Rb₃AlF₆ (I4/m, no. 87) by rev-vdW-DF2 (remark: doubtful) => direction-averaged hole mass mh (harmonic mean) 8.814 mₑ